OH-terminated α-cristobalite SiO2(101) with 4.9 single Si-OH groups per nm², band of the O-H stretch of weakly hydrogen-bonded OH bonded to Si (the lower in wavenumber of 2 such; 2 modes per cell) at the reacting site before the step O-H* + SiMe3Cl → O-SiMe2Cl* + CH4, 1.6 nm² cell | r2SCAN+rVV10 (remark: not checked against measurements) | infrared intensity (per cell, field normal to the surface) 37 km/mol